Computed values

Within strained cells' stresses (r2SCAN), Ag1 Cu2 Ta1 Te4 (space group P-42m, #111) (temperature: 600, bands: hse06, carriers: electrons, doping: 19) is found to have a longitudinal modulus C_L as entered in AMSET of 52 GPa. Within strained cells' stresses (r2SCAN), In1 K1 P1 Sb3 (space group Pnma, #62) (temperature: 300, bands: hse06, carriers: electrons, doping: 19) is found to have a longitudinal modulus C_L as entered in AMSET of 48 GPa. In4S3 (space group Pnnm) (temperature: 300, bands: hse06, carriers: electrons, doping: 19) was studied in strained cells' stresses (r2SCAN), where its longitudinal modulus C_L as entered in AMSET equals 53 GPa. Ba1 O6 Rb1 W1 Y1 (space group P42/mmc, #131) was studied in strained cells' stresses (r2SCAN), where its longitudinal modulus C_L as entered in AMSET equals 260 GPa. Ag2 O3 Pd1 (space group R3c, #161) (temperature: 900, bands: hse06, carriers: electrons, doping: 19) was studied in strained cells' stresses (r2SCAN), where its longitudinal modulus C_L as entered in AMSET equals 158 GPa. Ag3 Au1 Ga2 In2 Te8 (space group P-4, #81) was studied in strained cells' stresses (r2SCAN+rVV10), where its longitudinal modulus C_L as entered in AMSET equals 70 GPa. Within strained cells' stresses (r2SCAN), Ba1 Hg1 Sn1 Sr1 (space group P4/nmm, #129) (temperature: 300, bands: hse06, carriers: holes, doping: 19) is found to have a longitudinal modulus C_L as entered in AMSET of 60 GPa. Ge1 Hg2 Te4 (space group I-4, #82) (temperature: 600, bands: hse06, carriers: holes, doping: 19) was studied in strained cells' stresses (r2SCAN+rVV10), where its longitudinal modulus C_L as entered in AMSET equals 55 GPa.